{"formula": "H₄OSi", "sg": "Cc", "xc": "r2SCAN+D4", "density ρ [g cm⁻³]": 1.21, "energy above the lowest-energy combination of other phases [meV/atom]": 172}